First-principles data

1. Ag₃Co₅ (Imm2): optPBE-vdW electronic density of states near the Fermi level (within about 0.2 eV) 1.050 states/eV per atom, spin polarization around the Fermi energy -68.83 %, maximum atom-resolved spin moment 1.682 Bohr magnetons
2. Ti2NAs (R3m), (11-20) surface, 6.3 Å film: r2SCAN+D3(BJ) electronic density of states near the Fermi level (within about 0.2 eV) 0.533 states/eV per atom
3. (001) RuNbP surface (Pnma), 7.1 Å thin film: HSEsol electronic density of states near the Fermi level (within about 0.2 eV) 0.444 states/eV per atom
4. InLaMgSr (F4̄3m): OFR2 electronic density of states near the Fermi level (within about 0.2 eV) 0.666 states/eV per atom, average vF 3.368 10⁵ m/s
5. Ca2RuGa3 (P63/mmc), (10-10) surface, 14.2 Å film: MS-B86bl electronic density of states near the Fermi level (within about 0.2 eV) 0.579 states/eV per atom
6. (110) FeTaZr₂ surface (P4mm), 4.4 Å thin film: LDA electronic density of states near the Fermi level (within about 0.2 eV) 1.277 states/eV per atom, maximum atom-resolved spin moment 0.004 Bohr magnetons
7. Ni₂PdZr₂, (100)-oriented slab, ~10 Å thick, indexed on the ordered crystal's axes, outermost Ni replaced by Cu: PBEsol electronic density of states near the Fermi level (within about 0.2 eV) 0.757 states/eV per atom
8. Au₂MnMg (Fm3̄m): PBEsol+SOC electronic density of states near the Fermi level (within about 0.2 eV) 0.448 states/eV per atom, maximum atom-resolved spin moment 3.852 Bohr magnetons, maximum on-site orbital magnetic moment (absolute value) 0.027 Bohr magnetons